Calculated properties

* aqueous half-reaction [RuF(OH)3(H2O)2] + e⁻ ⇌ [RuF(OH)3(H2O)2]⁻: r2SCAN-D4/SMD//B3LYP-D4 with no outer waters and a literature proton hydration energy (remark: the same calculation in ωB97M-V/SMD missed its lab check; the method's mean absolute error on like measurements is 0.26 V) standard reduction potential on the SHE scale -0.67 V
* Si2N2O (disilicon dinitride oxide) (space group #36), complex of the Si vacancy and a substitutional F impurity at the O site, charge -3, atom: N with 2 Si at 1.61 Å, 1.9 Å from the defect: r²SCAN ground-state Bader charge of N -2.21 e, change in N Bader charge relative to the perfect crystal 0.10 e
* gaseous GeEtCl2, name: dichloro(ethyl)germanium: binary-encounter-Bethe (BEB) theory on Hartree-Fock orbitals with an ωB97M-V threshold (remark: not checked against measurements) 10 eV total electron ionisation (EI) cross-section 0.172 Å², 12 eV total electron ionisation (EI) cross-section 0.433 Å², 15 eV total electron ionisation (EI) cross-section 1.90 Å², 20 eV total electron ionisation (EI) cross-section 5.40 Å², 30 eV total electron ionisation (EI) cross-section 10.2 Å², 50 eV total electron ionisation (EI) cross-section 14.1 Å²
* Ga in place of Al at a Σ5 symmetric tilt grain boundary in FCC Al (boundary plane (210), tilt axis [001]), one Ga atom per 0.18 nm² of boundary, pulled along its normal at 0 K with the lateral lattice held, 32-site bicrystal 4.0 Å across at its narrowest with boundaries 15 Å apart: RPBE (remark: not checked against measurements) change in ideal tensile strength relative to the clean grain boundary -33.0 %
* an O vacancy in amorphous In-Ga oxide (In:Ga = 1:2), mean over 5 sites with 2 In + 1 Ga around the O site, Fermi level at the conduction band minimum, against ½O2: HSE (remark: a learned potential made the glass; not checked against measurements) energy required to form the defect in charge state +2 4.27 eV
* amorphous SiO2 (densified), one CH4 molecule: r2SCAN+rVV10 (remark: not checked against measurements; the glass is a bond-switching model) binding energy at the deepest site in the host (free gas as zero, negative if bound, median across 5 cells) 0.03 eV, zero-point-corrected solution energy at the lowest-energy site (gas-phase reference, negative when bound, median over 5 cells) 0.14 eV
* rock-salt Al0.67Sc0.33N doped with 2.08 at.% In (cation basis), stress-free, one quasi-random Al31Sc16InN48 cell: r²SCAN (remark: the same calculation in r2SCAN+rVV10 missed its lab check) energy relative to the wurtzite phase 160.2 meV per formula unit
* amorphous GaZnO_x (Ga/Zn = 1/1), O atom (bonded to 1 Ga and 3 Zn; 3.15 Å from the defect) at an O vacancy (charge +2; the missing O was bonded to 1 Ga and 3 Zn; nearest metals Zn at 2.0 Å, Zn at 2.3 Å, Zn at 2.5 Å, Ga at 3.2 Å and Ga at 3.2 Å): LAK on r2SCAN geometries (remark: such values missed their lab check; a learned potential made the glass; includes a lasting rearrangement of the glass) oxygen-17 quadrupolar coupling C_Q -2.15 MHz